DFT results

DLPNO-CCSD(T)/CBS//B3LYP-D4 plus ωB97M-V/SMD solvation with no outer waters gives the aqueous-phase conversion of [VO(O2)2(H2O)]⁻ to [VO(H2O2)(O2)2]⁻ by H2O2 with release of H2O (ligand, in any protonation state: peroxide) (remark: not checked against measurements, and ωB97M-V/SMD's mean absolute error on binding constants is 8.1 log units) a logarithm of the equilibrium constant (log_10 K) at 25 °C of -4.5.